Calculated properties

| crystal | space group | theory | remark | formation energy [eV/atom] | observed |
|---|---|---|---|---|---|
| Ag2As2S3Te3 | Cm | LAK | doubtful: it includes the strain energy of another functional's geometry | 0.01 | - |
| hafnium titanium silicide Hf3TiSi4 | Cmmm | r2SCAN | doubtful: it includes the strain energy of another functional's geometry | -0.55 | - |
| scheelite-type NaO4I | - | PBEsol | doubtful: it includes the strain energy of another functional's geometry | -0.73 | formation enthalpy = -429.28 kJ/mol, or -0.74153 eV/atom (298 K) |
| Sn7S2Se5 | R-3m | PBE | - | -0.42 | - |
| InGaScAlS6 | R3 | PBE | doubtful: it includes the strain energy of another functional's geometry | -0.96 | - |
| lead niobium oxide Pb2Nb2O7 | Fd-3m | PBE | - | -2.16 | - |
| copper tin phosphide CuSnP2 | I-42d | PBEsol | doubtful: it includes the strain energy of another functional's geometry | -0.01 | - |
| tin zinc sulfide SnZnS2 | P-6m2 | PW91 | doubtful: it includes the strain energy of another functional's geometry | -0.40 | - |